First-principles data

Within r2SCAN+rVV10, C$_{30}$H$_{28}$N$_{2}$NiS$_{4}$ (P$\bar{1}$) is found to have a quadrupole coupling size (Ni) of 63.7 MHz and a highest NQR line (Ni) of 31.9 MHz.
Within r²SCAN, RbNiMnS3 (P21/m) is found to have a quadrupole coupling size (Mn) of 9.07 MHz and a highest NQR line (Mn) of 2.68 MHz.
Within r²SCAN, Ag$_{2}$BaSrZn$_{2}$ (P$\bar{3}$m1) is found to have a quadrupole coupling size (Sr) of 9.78 MHz, a highest NQR line (Sr) of 1.63 MHz, a field gradient Vzz (Ag) of 8.31 ×10²¹ V/m², a field gradient's asymmetry (Ag) of 0.00, a field gradient Vzz (Zn) of 6.44 ×10²¹ V/m² and a field gradient's asymmetry (Zn) of 0.00.
Within r²SCAN, Bi$_{3}$In$_{3}$Zr$_{10}$ (P$\bar{6}$2m) is found to have a quadrupole coupling size (Bi) of 242 MHz and a highest NQR line (Bi) of 37.8 MHz.
Cl$_{6}$CrNaSc (C2/c) was studied in r2SCAN+U+rVV10, where its quadrupole coupling size (Sc) equals 8.59 MHz, its highest NQR line (Sc) equals 1.84 MHz, its field gradient Vzz (Cr) equals -8.18 ×10²¹ V/m², its field gradient's asymmetry (Cr) equals 0.04, its quadrupole coupling size (Cr) equals 29.7 MHz and its highest NQR line (Cr) equals 14.8 MHz.
Within r2SCAN+U+rVV10, Cl$_{5}$In$_{2}$LiMn (Cmc2$_{1}$) is found to have a quadrupole coupling size (Mn) of 8.82 MHz and a highest NQR line (Mn) of 2.49 MHz.
Within r²SCAN, BiSc2RuO8 (Cmmm) is found to have a quadrupole coupling size (Sc) of 7.67 MHz, a highest NQR line (Sc) of 1.51 MHz, a field gradient Vzz (Ru) of -17.2 ×10²¹ V/m², a field gradient's asymmetry (Ru) of 0.13, a quadrupole coupling size (Ru) of 192 MHz and a highest NQR line (Ru) of 57.3 MHz.
Cs2Sc2Sb2S (I4/mmm) was studied in r2SCAN+rVV10, where its quadrupole coupling size (Sc) equals 18.8 MHz, its highest NQR line (Sc) equals 3.66 MHz, its field gradient Vzz (Sb) equals -3.86 ×10²¹ V/m², its field gradient's asymmetry (Sb) equals 0.00, its quadrupole coupling size (Sb) equals 50.7 MHz and its highest NQR line (Sb) equals 15.2 MHz.